Calculated properties

| compound | symmetry | functional | DOS at EF [per eV per atom] |
|---|---|---|---|
| HfLa3Se6 | Pnnm | r2SCAN+rVV10 | 0.22 |